Calculated properties

rhombohedral Sc₄CuZnGa₂ [R3̄m] | DFT-r2SCAN | cell volume per atom: 18.3 Å³ per atom
trigonal Sb₂B₂P₃As [P3m1] | OFR2 | cell volume per atom: 18.1 Å³ per atom